Simulation summary

BaSrSi4 (space group I-4m2, No. 119), (100) face, 4.5 Å thick by PET-OMat-S (machine-learned potential) => γ_surf 0.66 J m⁻²
4H-gold, (0001) face, 16.7 Å thick by PET-MAD-S 1.6 (machine-learned potential) => γ_surf 0.78 J m⁻² [experimental value: Au (fcc, Fm-3m): mean surface energy 1.4 J/m²]
antifluorite dimagnesium germanide (space group Fm-3m, No. 225), (311) face, 9.6 Å thick by PBEsol+D3(BJ) => γ_surf 1.53 J m⁻²
TaW2C3 (space group P-6m2), (11-20) surface, 8.8 Å film by r²SCAN (remark: doubtful: it includes the strain energy of another functional's geometry) => γ_surf 3.55 J m⁻²
SrAg2Hg (space group Cmcm, No. 63), (001) face, 3.8 Å thick by GGA-PBE => γ_surf 0.64 J m⁻²
Ga2AlSb3 (space group Imm2, No. 44), (100) face, 6.5 Å thick by PET-OMAD-S (machine-learned potential) => γ_surf 0.55 J m⁻²
YPbPS (space group P4/mmm), (110) surface, 5.8 Å film by PET-OMat-S (machine-learned potential) => γ_surf 0.36 J m⁻²
PtNi2Al3 (space group Cmmm, No. 65), (010) face, 12.3 Å thick by GGA-PBEsol => γ_surf 1.77 J m⁻²